Mg2SiGeBi4 (space group I-4, #82) / DFT (r2SCAN) / min. optical phonon freq. at Γ (imag. as negative): 29.10 cm-1
PdSrH4 (space group Immm, #71), +4.5% [001]/[100] shear strain / hybrid DFT (HSE06) / min. optical phonon freq. at Γ (imag. as negative): 101.0 cm-1
Al6PAs5 (space group C222, #21) / PET-OMAD-S (machine-learned potential) / min. optical phonon freq. at Γ (imag. as negative): 84.93 cm-1 / mean κ_lat (T = 300 K): 38.03 W/(m K) / average κ_L at room temperature (isotopically pure): 38.03 W/(m K)
TiO2 (space group I4/mmm) / MACE-MPA-0 (machine-learned potential) / min. optical phonon freq. at Γ (imag. as negative): -43.51 cm-1
Pb3Ge2Sn (space group P3m1, #156) / PET-OMat-S (machine-learned potential) / min. optical phonon freq. at Γ (imag. as negative): 13.25 cm-1
CdLa3O (space group Pm-3m), -1% uniaxial strain along [110] / HSE12s / min. optical phonon freq. at Γ (imag. as negative): 75.53 cm-1
Li2BaCaSb2 (space group P-3m1) / PET-OMat-S (machine-learned potential) / min. optical phonon freq. at Γ (imag. as negative): 67.83 cm-1 / mean κ_lat (T = 300 K): 2.053 W/(m K) / phonon thermal conductivity perpendicular to the c-axis at room temperature: 2.301 W/(m K) / c-axis κ_lat at room temperature: 1.558 W/(m K) / average κ_L at room temperature (isotopically pure): 2.075 W/(m K)
TlKSeS (space group Ima2, #46), uniaxial strain ∥ [010]: +1.5% / DFT-PBEsol / min. optical phonon freq. at Γ (imag. as negative): 41.23 cm-1
WPd3 (space group I4/mmm), at 2.5 GPa / PET-OMat-S (machine-learned potential) / min. optical phonon freq. at Γ (imag. as negative): 115.0 cm-1
PdCo3Fe2 (space group P4mm, #99), in the Fe2Co3Ni lattice / SevenNet-0 (machine-learned potential) / min. optical phonon freq. at Γ (imag. as negative): 65.40 cm-1
Al2InP3 (space group P6322) / DFT (LDA) / min. optical phonon freq. at Γ (imag. as negative): 54.09 cm-1
Ag3PtTa2 (space group R-3m, #166) / DFT-PBEsol / min. optical phonon freq. at Γ (imag. as negative): -58.12 cm-1
PbPd2Mn (space group Fm-3m, #225), under biaxial strain of +2.4% in the (001) plane, other dimensions fixed / DFT (r2SCAN) / min. optical phonon freq. at Γ (imag. as negative): 73.87 cm-1
K2TeS3 (space group Cc) / DFT-PBEsol / min. optical phonon freq. at Γ (imag. as negative): 52.26 cm-1 / relative permittivity ε_r (electronic contribution, averaged over directions): 4.309 / static refractive index n(0) averaged over directions: 2.076
GaIn4P4As (space group Imm2, #44) / PET-OMat-S (machine-learned potential) / min. optical phonon freq. at Γ (imag. as negative): 48.55 cm-1
orthorhombic TiBaO3 / DFT (r2SCAN) / min. optical phonon freq. at Γ (imag. as negative): -74.12 cm-1 / relative permittivity ε_r (electronic contribution, averaged over directions): 5.295 / static refractive index n(0) averaged over directions: 2.301; vs experiment: refractive index = 2.395 (orthorhombic, at 589 nm, least principal value); TiBaO3 (P4mm): electronic permittivity = 5.8 (from n squared)
Hf3Sr2O8 (space group C2/m, #12), under 3 GPa / DFT-PBEsol / min. optical phonon freq. at Γ (imag. as negative): 86.50 cm-1 / relative permittivity ε_r (electronic contribution, averaged over directions): 3.859 / static refractive index n(0) averaged over directions: 1.964
white tin (Sn), uniaxial strain ∥ [001]: -1% / PET-MAD-S 1.6 (machine-learned potential) / min. optical phonon freq. at Γ (imag. as negative): 39.14 cm-1
FeSi (space group Pm-3m, #221), under biaxial strain of -1% in the (110) plane / DFT (r2SCAN) / min. optical phonon freq. at Γ (imag. as negative): 325.9 cm-1
AgCu3Cl4 (space group I-42m, #121), under biaxial strain of +1.6% in the (001) plane / hybrid DFT (HSE06) / min. optical phonon freq. at Γ (imag. as negative): 36.59 cm-1
AuPt5 (space group P4/mmm, #123) / DFT-PBEsol / min. optical phonon freq. at Γ (imag. as negative): 48.33 cm-1
Zr3ScN (space group Pm-3m, #221) / DFT (r2SCAN) / min. optical phonon freq. at Γ (imag. as negative): 131.2 cm-1
Hg2Mg2Ca (space group I4/mmm, #139), in the CaMg2Au2 lattice / PET-MAD-S 1.6 (machine-learned potential) / min. optical phonon freq. at Γ (imag. as negative): 58.65 cm-1
LaGe2NbO8 (space group I-4m2, #119) / DFT (r2SCAN) / min. optical phonon freq. at Γ (imag. as negative): 59.58 cm-1 / mean κ_lat (T = 300 K): 3.095 W/(m K) / phonon thermal conductivity perpendicular to the c-axis at room temperature: 3.033 W/(m K) / c-axis κ_lat at room temperature: 3.219 W/(m K) / average κ_L at room temperature (isotopically pure): 3.100 W/(m K)